Calculated properties

[DFT (r2SCAN)] defect chalcopyrite zinc aluminum telluride: G-modulus = 22 GPa, elastic modulus (E) = 54 GPa